According to PBEsol+SOC, NiAgB2Cl8 (P-3m1) (remark: doubtful: the average over energy may be far from the value at the Fermi level itself, and can even change the other way) has a density of electronic states g(E) within roughly 0.4 eV on either side of the Fermi level of 0.257 states/eV per atom.
At the evGW0@r2SCAN level, Na4CdAs2 (R-3m) (+2.4% (0001) biaxial strain) shows a computed E_gap of 1.4 eV.